The (11-20) face of Ti2NbMoC4 (space group R-3m) (6.1 Å thick) was studied in DFT-PBEsol, where its computed bandgap energy equals 0.00 eV.
The (11-20) face of potassium hexahydridosilicate (K2SiH6) (space group P-3m1) (10.6 Å thick) was studied in DFT-PBEsol, where its computed bandgap energy equals 1.36 eV.
Within vdW-DF-C09, As9SeS5 (space group Cm) is found to have a computed bandgap energy of 0.00 eV.
Within hybrid DFT (HSE06), CsRbPbCd2Se4 (space group Cm) is found to have a computed bandgap energy of 2.15 eV.
The (110) face of pyrite-type palladium pernitride (5.1 Å thick) was studied in HSE03, where its computed bandgap energy equals 0.00 eV.
Within hybrid DFT (HSE06), a (001)-oriented film of NbV2Ga2 (approximately 10 Å in thickness, {110}-oriented in the parent tetragonal frame, tantalum in place of the outermost vanadium) is found to have a computed bandgap energy of 0.00 eV.
ZnCd3Se4 (space group Amm2) was studied in B1WC, where its computed bandgap energy equals 1.66 eV.
Within DFT-PBEsol, Cu5Hg2Ga (space group Fmmm) is found to have a computed bandgap energy of 0.00 eV.
Within hybrid DFT (HSE06), the (110) face of LaYAgAl (space group P4mm) (10.1 Å thick) is found to have a computed bandgap energy of 0.00 eV.
Within DFT-PBEsol, the (11-20) surface of CoPd2Ni (space group R3m) (5.3 Å film) is found to have a computed bandgap energy of 0.00 eV.
The (010) face of Cr2Ag2SbS6 (space group C2/m) (16.1 Å thick) was studied in HISS, where its computed bandgap energy equals 0.83 eV.
Within DFT (LDA), a (11-20)-oriented film of MgHfAs2 (ca. 8 Å thick, in the ordered crystal's own setting) is found to have a computed bandgap energy of 0.00 eV.
The (110) face of full-Heusler Ba2AuSb (5.7 Å thick) was studied in HISS, where its computed bandgap energy equals 0.78 eV.
The (100) face of Mg2AgAlSe4 (space group I-42m) (14.9 Å thick) was studied in HSEsol, where its computed bandgap energy equals 1.91 eV.
SnZn3S4 (space group P-43m) was studied in r2SCAN+rVV10, where its computed bandgap energy equals 0.59 eV.
Within BEEF-vdW, a sheet of In8TeS2Se5 (space group Pm) (1 layer) is found to have a computed bandgap energy of 1.52 eV.